Calculated properties

Formula	Symmetry	System	Theory	Remark	Result
(NH₂ + H)/AlN(101̄0) (one Al-NH₂ bond per top Al, one N-H bond per top N)	-	surface N atom (bonded to 3 Al, and to Al of the adsorbate; 1.8 Å below the adsorbate-free surface's top heavy atom) beside the adsorbed product of the step N-H* + AlBr3 → N-AlBr2* + HBr, coverage 1.08 per nm²	r2SCAN on r2SCAN+rVV10 geometries	the product may have lower forms	Bader charge of N (ground state) -2.39 e; Bader charge of N (with the core hole, counting its charge) -1.76 e
monoclinic IGZO	P2/m	(Mg_{Zn} + Zn_{Ga}) complex, Ga and Zn ordered in rows, charge 0, spin 1/2, about C1 symmetry, nucleus: O with 1 Ga at 1.89 Å, 2 Zn at 1.99 Å and 1 Mg at 2.10 Å, 2.81 Å from the atom with the most spin	r2SCAN on HSE06 geometries	in a test radical the isotropic part was over 25% off the all-electron value	isotropic ¹⁷O hyperfine coupling a -4.10 MHz; axial ¹⁷O hyperfine coupling b (A∥ = a + 2b) -5.50 MHz